Within TASK, H_i near the a-Al2O3/1L-MoS2 interface (depth 0.1 Å in 1L-MoS2 (from interface 2), 1 O neighbours at q = +1, 1 Al neighbours at q = -1) (remark: one site in one model; one charge is only metastable; includes a wider rearrangement of the stack; not converged with the cell's size; the same calculation in HSE06 missed its lab check) is found to have a transition level above valence band of monolayer MoS2 (0/-1) of 2.83 eV.